1. LiCaAsO4 in I-4: r2SCAN formation energy -2.30 eV per atom
2. WMoCr2Rh6 in Amm2, non-spin-polarized: r2SCAN volume 13.6 Å³ per atom
3. CuB6S3 in C2/m: PBE density 3.23 g/cm³, energy above competing phases 50 meV/atom, cohesive energy 5.18 eV/atom, states at Fermi level 0.03 per eV per atom
4. LiMg2GaS4 in I-42m: r2SCAN formation energy -1.41 eV per atom
5. Sc3Ni2Al3 in P-62m: PBE net magnetic moment 0.00 μB per atom
6. Ta4VSi3 in I4/mcm: PBE net magnetic moment 0.00 μB per atom
7. Gd2Cu2InH2 in P4/mbm: r2SCAN formation energy -0.46 eV per atom
8. FeH(OH)F2·H2O in Cm: r2SCAN+rVV10 volume 9.0 Å³ per atom